Y₆Pt₂C (space group P2₁/c)
functional: Boltzmann equation in the hybrid HSE06
fractional contribution of the wave-like channel to κph at T = 300 K (BTE, HSE06 force constants): 16.11 %
avg. phonon linewidth/frequency (300 K, BTE, HSE06): 2.94 %

Sr₃Si₆O₉N₄ (space group P3)
functional: HSE06
calculated minimum direct band gap: 6.12 eV
calculated Eg (with SOC): 5.75 eV

Ca₃SnTe₄ (space group P4/mmm)
functional: r2SCAN
magnetic moment per atom: 0.00 Bohr magnetons per atom

alpha-quartz BeF₂ (space group P3₁21)
functional: r2SCAN
D_calc: 2.40 g/cm^3
formation energy with respect to competing phases: -2038 meV atom⁻¹
crystal binding energy relative to isolated atoms: 5.36 eV per atom
experimental value: BeF2 (amorphous, glass): density 1.99 g/cm³; BeF2 (phase not stated): cohesive energy 5.13 eV per atom (heats of formation)

Sc₆FeAs₂ (space group P-62m)
functional: r2SCAN+rVV10
magnetic moment per atom: 0.06 Bohr magnetons per atom

(0 0 1) Hf₂CuGa₃ surface (space group Cm)
functional: r2SCAN+rVV10
surface energy per unit area: 1.91 J/m²

La₃SnS₆ (space group Cm)
functional: r2SCAN+rVV10
D_calc: 4.54 g/cm^3
formation energy with respect to competing phases: 70 meV atom⁻¹
crystal binding energy relative to isolated atoms: 5.44 eV per atom

La₅Sn₂Bi₂ (space group Cmce), wavelength: 633, thickness: 10
functional: PBEsol, from the optical spectrum
plasma frequency of the Drude term: 1.65 eV

BaAuSb (space group P6₃/mmc)
functional: r2SCAN, with independent particles
k_film(365 nm): 1.78
film refractive index at 365 nm: 2.55

NiMnF₆ (space group R-3)
functional: HSE06 with independent particles
Abbe number νd calculated with HSE06 bands: 20.0
independent-particle optical dielectric constant from the HSE06 band structure: 2.89
linear absorption coefficient at a wavelength of 193 nm from HSE06 hybrid-functional bands: 27.03 per μm

MnIrCl₆ (space group C2)
functional: time-dependent r2SCAN
energy loss at the strongest EEL peak by time-dependent density functional theory: 23.1 eV

KSc₂F₇ (space group Cmmm)
functional: HSE06 with independent particles, at 193 nm
193 nm birefringence with the HSE06 hybrid functional (if the photon energy is less than the direct gap): 0.036
real part of the refractive index at 193 nm from HSE06 bands (provided the direct gap exceeds the photon energy): 1.57

Y₄InN₃ (space group P6₃/mmc)
functional: r2SCAN
D_calc: 5.95 g/cm^3
formation energy with respect to competing phases: 32 meV atom⁻¹
crystal binding energy relative to isolated atoms: 5.76 eV per atom
DOS(EF): 0.23 per eV per atom

InSbTe₃ (space group R3m)
functional: Boltzmann equation in r2SCAN+rVV10
ratio of coherence conductivity κc to total lattice thermal conductivity κL at 300 K (BTE with the r2SCAN functional): 18.70 %
mean phonon Γ/ω (r2SCAN+vdW, 300 K): 5.7 %
κl,avg (300 K, phonon BTE, r2SCAN): 0.75 W/m-K

Ti₆Ir₇Ga₁₆ (space group Fm-3m)
functional: r2SCAN
ΔHf: -0.55 eV per atom

Ca₂Ni₃O₈ (space group C2/m), temperature: 300, mass of: Ca, mass: 300.0
functional: Boltzmann equation in the hybrid HSE06, with Ca's mass set to 300
relative coherence contribution to the lattice thermal conductivity at 300 K (BTE, HSE06, mass of one element modified): 1.59 %
relative contribution of four-phonon processes to the scattering of heat-carrying modes at 300 K, from the HSE06 Boltzmann transport equation with the atomic mass of one element modified: 3.1 %
κL-weighted median phonon MFP at 300 K (HSE06 BTE, one element's atomic mass modified): 90.9 nm
a-axis lattice thermal conductivity at 300 K (BTE, HSE06, atomic mass of one element modified): 9.90 W/m-K
HSE06 phonon thermal conductivity in the b direction at 300 K from Boltzmann transport theory with one element's mass artificially altered: 12.17 W/m-K
lattice thermal conductivity along the c axis at 300 K (BTE, HSE06) with the atomic mass of one element altered: 14.33 W/m-K